We ran DFT-r2SCAN on NbVCo in Amm2 and found that its density is 8.06 g/cm³, its energy above competing phases is 21 meV/atom, its cohesive energy is 5.39 eV/atom and its states at Fermi level is 0.86 per eV per atom. When MgZn3Se4 in P-43m is calculated with DFT-r2SCAN, the density is 4.71 g/cm³, the energy above competing phases is 14 meV/atom and the cohesive energy is 3.02 eV/atom. When V6CoRh in Pm-3 is calculated with DFT-r2SCAN, the density is 7.55 g/cm³, the energy above competing phases is 11 meV/atom, the cohesive energy is 5.03 eV/atom and the states at Fermi level is 0.57 per eV per atom. We ran r2SCAN+rVV10 on Sc2NiSi in Amm2, no. 38 and found that its density is 4.24 g/cm³, its energy above competing phases is 62 meV/atom, its cohesive energy is 5.23 eV/atom and its states at Fermi level is 0.51 per eV per atom. When Bi3SbS6 in P21/m, no. 11 is calculated with r2SCAN+rVV10, the density is 6.02 g/cm³, the energy above competing phases is 32 meV/atom and the cohesive energy is 3.28 eV/atom. When Mg32C15As in Im-3m, no. 229 is calculated with r2SCANh, the density is 2.62 g/cm³ and the energy above competing phases is 190 meV/atom. When Mg6In2N in P4/mmm, no. 123 is calculated with DFT-PBEsol, the density is 3.79 g/cm³, the energy above competing phases is 30 meV/atom and the states at Fermi level is 0.32 per eV per atom. We ran DFT-r2SCAN on La36Mo5SeO72 in P-1, no. 2 and found that its density is 6.13 g/cm³, its energy above competing phases is 16 meV/atom and its cohesive energy is 6.68 eV/atom. When K2HgSnS4 in I-42m is calculated with r2SCAN+rVV10, the density is 4.35 g/cm³, the energy above competing phases is -15 meV/atom and the cohesive energy is 3.20 eV/atom. When Pd5InSe2 in I4/mmm, no. 139 is calculated with r2SCAN+rVV10, the density is 9.23 g/cm³, the energy above competing phases is 22 meV/atom, the cohesive energy is 4.21 eV/atom and the states at Fermi level is 0.45 per eV per atom. We ran r2SCAN+rVV10 on SiTe in Cmc21, no. 36 and found that its density is 4.51 g/cm³, its energy above competing phases is 58 meV/atom and its cohesive energy is 3.68 eV/atom. When UAl4 in Imma, no. 74 is calculated with DFT-r2SCAN, the density is 6.04 g/cm³, the energy above competing phases is -2 meV/atom, the cohesive energy is 4.20 eV/atom and the states at Fermi level is 0.33 per eV per atom. As measured, it has a density of 6 g/cm³ (293 K).